Simulation summary

C [Fd-3m], Na on C's site, charge +1, 2 unpaired electrons | HSE06 (partly with r²SCAN force constants) + T-matrix (remark: not checked against measurements; leaves out scattering by the defect's spin or reorientation; rough, as its spin state depends on the k-points) | lowest resonant phonon-scattering frequency (sharp or broad, from the scattering phase shifts) 6.2 THz
Zr substituting for Hf at the (110) twin boundary in monoclinic HfO2, substituting on the most open Hf site, charge 0, one solute atom per 1.15 nm² | r²SCAN (remark: not checked against measurements) | segregation energy from a substitutional site in bulk HfO2 (negative if bound) -0.03 eV
InAs [F-43m], under a constant hydrostatic pressure of 8 GPa, in tension along [111], other stresses relaxed, stress and strain counted from the hydrostatic state | r²SCAN | transverse strain (along [1-10], at 15% tensile strain) -3.8 % | transverse strain (along [1-10], at 17.5% tensile strain) -4.2 % | transverse strain (along [1-10], at 20% tensile strain) -4.6 % | transverse strain (along [1-10], at 22.5% tensile strain) -5.2 % | transverse strain (along [1-10], at 25% tensile strain) -6.2 % | transverse strain (along [1-10], at 27.5% tensile strain) -6.9 %
cubic CdTe, (v_Cd–H_i) defect complex, charge -1, C3v symmetry, local vibrational mode: the highest of 2, mainly a stretch of Te-H | r²SCAN | harmonic wavenumber 2059 cm-1 | harmonic wavenumber (64-site cell, one k-point) 2066 cm-1 | harmonic wavenumber (D in place of the defect's H) 1462 cm-1
c-Si, (As_Si–As_Si) defect complex, spin-polarized, total moment 0 μB at charge state +2 and 1 μB at charge state +1 | HSE06 (remark: the pair isn't bound at some charges; such values missed their lab check) | emission width at 0 K (electron capture at charge +2) 0.12 eV | emission width at 0 K (hole capture at charge +1) 0.17 eV
O3 on α-cristobalite SiO2 (101) with 4.9 Cl per square nanometre, undissociated, 0.61 molecules/nm² | rev-vdW-DF2//r²SCAN+rVV10 (remark: not checked against measurements; at best metastable, as a reacted form is lower in r2SCAN+rVV10) | adsorption energy (negative if bound) -0.19 eV
Zn atom inserted into amorphous Na2Si2O5, ensemble mean over amorphous models, lowest-energy site in each | HSE06 on r²SCAN geometries (remark: not checked against measurements; a learned potential made the glass) | transition level above valence band (+2/0) 3.66 eV
dangling bond on a Ga atom back-bonded to two As and one O, near the interface between Al2O3 and In0.5Ga0.5As(001) terminated by cations, 0.5 Å into the In0.5Ga0.5As from interface 1, the upper cation-terminated (001) face of In0.5Ga0.5As against Al2O3, total charge 0, reaction: Ga• + HF → Ga-F + H | RPBE (remark: one path at one site in one model; the released atom ends up bonded, not free; an end point may not be fully relaxed; more than one step, with one saddle converged; the path dips below its start; the reactants have a lower arrangement; not checked against measurements) | forward barrier 0.72 eV
4H-SiC, (B_C–Mg_Si) defect complex, lowest-energy configuration for each charge state | r²SCAN (remark: the pair may not be bound; not checked against measurements) | relaxation volume (charge -3, Fermi level at the valence band top) 13.2 Å³ | relaxation volume (charge -3, Fermi level at the conduction band bottom) 12.1 Å³ | slope of the formation energy with tensile biaxial strain in the (001) plane (charge -3, Fermi level at the valence band top) -301 meV/% | slope of the formation energy with tensile strain under uniaxial stress along [100] (charge -3, Fermi level at the valence band top) -120 meV/%
Ta2N [P-3m1], free-standing 1.96 nm thick (0001) film, 12 atomic layers, both faces Ta-terminated and cut 1.26 Å above the next N layer | r²SCAN | relaxed interlayer spacing (layers 1 and 2 from the top) 1.236 Å | relaxed interlayer spacing (layers 2 and 3 from the top) 1.231 Å | relaxed interlayer spacing (layers 3 and 4 from the top) 2.370 Å
SiO2/4H-SiC structure with polar interfaces, Si dangling bond (backed by three O) with As in place of the Si (charge 0; 4.7 Å into the amorphous SiO2 from the interface at the Si face (0001) of 4H-SiC; nearest its centre are As at 0.0 Å, O at 1.7 Å and O at 1.8 Å) in a stack | PBEsol on HSE06 geometries (remark: atoms' shifts narrowly missed their lab check; one small model of the interface) | initial-state O 1s binding-energy shift caused by the defect (one atom 3.7 Å from the defect's centre) 0.02 eV | initial-state Si 2p binding-energy shift caused by the defect (mean over 2 atoms 3.9 Å from the defect's centre) 0.02 eV | initial-state Si 2p binding-energy shift caused by the defect (one atom 4.0 Å from the defect's centre) 0.03 eV
parallel bilayer of GaSe-type AlS on HfS2 sliding from AbC AbbA to AbC BccB stacking, site order bottom to top, uppercase = anion, coherently strained layers | LDA (remark: not checked against measurements) | peak interlayer shear stress (out of AbC AbbA stacking) 445 MPa
amorphous Ga2O3, Ga atom (bonded to 4 O; to 5 O without the defect; 2.10 Å from the defect) at an O vacancy (charge 0; the missing O was bonded to 3 Ga; nearest metals Ga at 2.1 Å, Ga at 2.1 Å, Ga at 2.3 Å, Ga at 3.0 Å and Ga at 3.2 Å) | r²SCAN (remark: not checked against measurements; a learned potential made the glass; with the core hole its sign may differ) | initial-state Ga 1s binding-energy shift (relative to its element's mean in the defect-free film) 0.19 eV | initial-state Ga 1s binding-energy shift (relative to the same atom without the defect) 0.44 eV
decomposition of *HCOOH to *HCO and *OH on PF3-modified Rh(111) (PF3 coverage 3.0 nm⁻²), cell cross-section 1.01 nm^2 | rev-vdW-DF2 (remark: this method missed its lab check on clean surfaces' barriers; the barrier may be too high, as the path starts above the reactants' lowest state; the clean surface's value is doubtful) | energy of the transition state less that on the clean surface, both relative to the gas 0.01 eV
rutile-type TiO2 with 1 Ga and 1 P substituted on the Ti sublattice per 16-formula-unit cell, stress-free P1 structure, lowest-energy arrangement identified | PBEsol (remark: not checked against measurements; the rutile cell can't hold a distortion that may lower it) | lowest zone-center optical phonon (48-atom cell, no LO-TO splitting) 66 cm-1 | highest zone-center optical phonon (48-atom cell, no LO-TO splitting) 1005 cm-1
NbN(100), initially unterminated, after 5.2 N/nm² were exchanged for 3 F each, removal of one surface atom as NbF2(g), 0.78 nm^2 surface supercell | rev-vdW-DF2//r²SCAN+rVV10 (remark: not checked against measurements; a rebuilt layer, which a real surface needn't reach; an upper bound; the slab may be too thin) | removal energy (at the easiest site found, with any ligands taken from the surface) 5.21 eV